Computed values

r²SCAN run on Ta-site Ti in amorphous Ir₄₅Ta₅₅, site average (remark: not checked against measurements; a learned potential made the glass; only 2 sites gave a value; sites were chosen for an easy hop of the host's atom) finished: binding energy to a neighbouring Ta vacancy (positive if they attract) = -0.05 eV, barrier to hop into a neighbouring Ta vacancy = 0.31 eV
harmonic transition-state theory on r²SCAN+rVV10//rev-vdW-DF2 run on surface step Al(CH₃)₂Cl₂* + RuCl(CO)₃* → Ru(CH₃)Cl(CO)₃* + Al(CH₃)Cl₂* on the Al/Ru-terminated (110) face of RuAl (remark: the same calculation in rev-vdW-DF2 missed its lab check on barriers; a bond is so stretched that an adsorbate may be little more than its pieces; the barrier may be far too high, as the path may not begin at the reactant's lowest pose; the path may not begin at the reactant's pose; the slab's lower magnetic state isn't used) finished: log10 of the forward rate constant in s⁻¹ (200 °C, per site at unit coverages) = -14.4, log10 of the forward rate constant in s⁻¹ (300 °C, per site at unit coverages) = -9.4, log10 of the forward rate constant in s⁻¹ (400 °C, per site at unit coverages) = -5.9
rev-vdW-DF2 run on elementary step Ni(CH₂CHCH₂)₂(ads) → Ni(CH₂CHCH₂)(CH₂CCH₂)(ads) + H(ads) on SiCl-precovered (8.6 nm⁻²) δ-Ni₂Si(100) with Ni termination, indexed in the b < a < c setting, surface cell area 1.05 nm² (remark: this method missed its lab check on clean surfaces' barriers; the layer has a lower arrangement that the search missed; the surface itself rearranges; the layer rearranges into a higher form than its reference, and a lower one may exist; the barrier may be too low, as DFT didn't follow the whole path; the clean surface was searched harder than the layer; it binds differently on the clean surface) finished: energy of the transition state less that on the clean surface, both relative to the gas = 6.24 eV
HSE06 run on wurtzite AlN, S–S defect pair (S_N–S_N), charge -1, spin 1/2, about Cs symmetry, nucleus: N with 4 Al at 1.85 to 1.91 Å, 3.25 Å from the atom with the most spin finished: principal ¹⁴N hyperfine value (smallest in size) = 29.7 MHz, principal ¹⁴N hyperfine value (middle in size) = 29.8 MHz, principal ¹⁴N hyperfine value (largest in size) = 36.4 MHz, core-polarization part of the isotropic ¹⁴N hyperfine coupling = -1.51 MHz